hcp Ru(0001) / one sheet of graphene / hcp Ru(0001) junction, bottom to top, 13:16:13 surface-cell match, max strain 0.5%, close-packed rows of each layer rotated 14° then 14° from the layer below, zigzag rows for the sheet by r2SCAN+rVV10 (remark: an idealized interface; a layer is distorted or partly rebuilt) => electrons lost per unit area by the lower Ru (Bader analysis, negative if gained) 1.6 e/nm², net Bader charge per area of the graphene -3.2 e/nm², areal Bader charge density of the top Ru 1.6 e/nm²
hcp Ru(0001) / 4 atomic planes of bcc Mo(110) / hcp Ru(0001) junction, stack listed bottom to top, 15:14:15 surface unit cells, maximum strain 1.8%, twist between close-packed rows of successive crystals 11° then 11° by r²SCAN (remark: an idealized interface) => electrons lost per unit area by the lower Ru (Bader analysis, negative if gained) -3.1 e/nm², areal Bader charge density of the Mo 6.2 e/nm², areal Bader charge density of the top Ru -3.1 e/nm²
hcp Ru(0001) / 4 atomic planes of hcp Re(0001) / hcp Ru(0001) junction, lowest layer listed first, strain within 1.3%, close-packed rows parallel by r²SCAN (remark: an idealized interface) => electrons lost per unit area by the lower Ru (Bader analysis, negative if gained) -1.7 e/nm², areal Bader charge density of the Re 3.3 e/nm², areal Bader charge density of the top Ru -1.7 e/nm²
hcp Ru(0001) / L12 Al3Zr(111) junction, bottom-up sequence, lattice matching 13:3 (surface cells), largest strain 1.3%, in-plane rotation of close-packed rows 16° per successive crystal by r²SCAN (remark: an idealized interface) => electrons lost per unit area by the lower Ru (Bader analysis, negative if gained) -9.1 e/nm², net Bader charge per area σ_Bader of the upper Al3Zr 9.1 e/nm²
hcp Ru(0001)–hcp Ru(0001) contact with a rock-salt TiN(001) interlayer 4 atomic layers thick, stack listed bottom to top, 16:11:16 surface unit cells, maximum strain 2.1%, twist between close-packed rows of successive crystals 4° then 4° by r²SCAN (remark: an idealized interface) => electrons lost per unit area by the lower Ru (Bader analysis, negative if gained) -1.2 e/nm², net Bader charge per unit area of the TiN 2.5 e/nm², areal Bader charge density of the top Ru -1.2 e/nm²
hcp Ru(0001) / Pnma Ru2Si(010) junction, bottom-up sequence, lattice matching 12:2 (surface cells), largest strain 2.6%, in-plane rotation of close-packed rows 5° per successive crystal by r²SCAN (remark: an idealized interface) => electrons lost per unit area by the lower Ru (Bader analysis, negative if gained) -0.6 e/nm², net Bader charge per area σ_Bader of the upper Ru2Si 0.6 e/nm²
hcp Ru(0001) / P-3m1 Pt2Al3(11-20) junction, ordered bottom → top, 12:2 lateral supercell, strained ≤2.1%, close-packed directions in parallel by r²SCAN (remark: an idealized interface) => electrons lost per unit area by the lower Ru (Bader analysis, negative if gained) -4.0 e/nm², net Bader charge per area σ_Bader of the upper Pt2Al3 4.0 e/nm²
hcp Ru(0001) / one sheet of graphene / CsCl-type NiAl(110) junction, bottom to top, 15:18:8 surface-cell match, max strain 2.6%, close-packed rows of each layer rotated 18° then 19° from the layer below, zigzag rows for the sheet by r2SCAN+rVV10 (remark: an idealized interface; a lower structure may exist) => electrons lost per unit area by the lower Ru (Bader analysis, negative if gained) 2.1 e/nm², net Bader charge per area of the graphene -2.1 e/nm², net Bader charge per area σ_Bader of the upper NiAl 0.0 e/nm²
hcp Ru(0001) / 3 atomic planes of N-terminated rock-salt TiN(111) / CsCl-type RuAl(110) junction, stack listed bottom to top, 12:10:6 surface unit cells, maximum strain 3.8%, twist between close-packed rows of successive crystals 27° then 21° by r²SCAN (remark: an idealized interface) => electrons lost per unit area by the lower Ru (Bader analysis, negative if gained) 5.7 e/nm², net Bader charge per unit area of the TiN -14.2 e/nm², net Bader charge per area σ_Bader of the upper RuAl 8.5 e/nm²
the hcp Ru(0001) / Rh2Si-terminated MnP-type RhSi(101) junction, listed from the bottom up, matched at 12:3 surface cells, strained by up to 2.1%, close-packed rows parallel by r²SCAN (remark: an idealized interface) => electrons lost per unit area by the lower Ru (Bader analysis, negative if gained) -1.6 e/nm², net Bader charge per area σ_Bader of the upper RhSi 1.6 e/nm²
hcp Ru(0001) / Mo-terminated A15 Mo3Si(001) junction, bottom-up sequence, lattice matching 15:4 (surface cells), largest strain 1.1%, in-plane rotation of close-packed rows 14° per successive crystal by r²SCAN (remark: an idealized interface) => electrons lost per unit area by the lower Ru (Bader analysis, negative if gained) -4.5 e/nm², net Bader charge per area σ_Bader of the upper Mo3Si 4.5 e/nm²
hcp Ru(0001) / C11b WSi2(110) junction, ordered bottom → top, 3:1 lateral supercell, strained ≤2%, close-packed directions in parallel by r²SCAN (remark: an idealized interface) => electrons lost per unit area by the lower Ru (Bader analysis, negative if gained) -3.7 e/nm², net Bader charge per area σ_Bader of the upper WSi2 3.7 e/nm²
the hcp Ru(0001) / AlAu2-terminated P21/m AuAl(101) junction, listed from the bottom up, matched at 10:2 surface cells, strained by up to 2.7%, each crystal's close-packed rows turned from the last one's by 8° by r²SCAN (remark: an idealized interface) => electrons lost per unit area by the lower Ru (Bader analysis, negative if gained) -3.0 e/nm², net Bader charge per area σ_Bader of the upper AuAl 3.0 e/nm²
the hcp Ru(0001) / about 7 Å of melt-quenched TiO / hcp Ru(0001) junction, the lowest in energy of 3 small samples, listed from the bottom up, close-packed rows parallel by r²SCAN (remark: a learned potential made the glass) => electrons lost per unit area by the lower Ru (Bader analysis, negative if gained) -6.8 e/nm², net Bader charge per unit area of the TiO 14.2 e/nm², areal Bader charge density of the top Ru -7.4 e/nm²